| Formula | Case | Method | Remark | Result |
|---|---|---|---|---|
| tetragonal (P42/nmc) Hf$_{0.5}$Zr$_{0.5}$O$_{2}$ doped with 6.25 at.% Ti (cation basis) | coherent with the (111) plane of the polar phase at 0% biaxial strain, in its own most stable orientation, one SQS supercell (Hf$_{15}$Zr$_{15}$Ti$_{2}$O$_{64}$) | r2SCAN+rVV10 | not checked against measurements; the tetragonal cell is distorted, and is tetragonal only on average | tr(ε$_{∞}$)/3 4.97 |
| α-cristobalite SiO$_{2}$(101) slab with single (Q3) silanols at a coverage of 4.9 nm⁻² | C atom (in C2H7HfO2; bonded to 3 H and O; one of 2 alike) of the adsorbed product of the step O-Hf(OMe)3* → O-HfH(OMe)2* + H2C=O (earlier: Hf(OMe)4 monomer binds at O-H and loses OMe as MeOH), adsorbate coverage of 0.61 per nm² | HSE06 ΔSCF on r2SCAN+rVV10 geometries | its lab check passed, but had no case like this; the product may have lower forms | carbon 1s ionisation energy referred to the adsorbate-free surface's vacuum level after calibration against a single measured line 291.84 eV |
| dissociation of BOF⁻ into BO⁻ and F in the gas phase | - | ωB97M-V//ωB97X-D3(BJ) | not checked against measurements; the ion is at best metastable | E$_{diss}$ at 0 K 4.23 eV |
| antipolar orthorhombic (Pbca) Hf0.5Zr0.5O2 with Gd on 12.5% of the cation sites and Ta on 12.5% of the cation sites | stress-free, one quasi-random Hf12Zr12Gd4Ta4O64 cell | r2SCAN+rVV10 | - | cell volume normalised by the number of cation sites 33.76 Å3 |